Computed values

a hcp Co(0001) slab (13.9-Å-thick slab) was studied in PBEsol+DMFT, where its largest lasting moment of a d shell in the paramagnet equals 0.929 μB, its largest instantaneous moment of a d shell equals 1.667 μB and its mass enhancement of the quasiparticles equals 2.221.
Al substituting for Sn in Cu1 Ni1 Sn4 (P4/mmm) (1 out of 16) was studied in PBEsol+DMFT, where its largest lasting moment of a d shell in the paramagnet equals 0.050 μB and its largest instantaneous moment of a d shell equals 0.961 μB.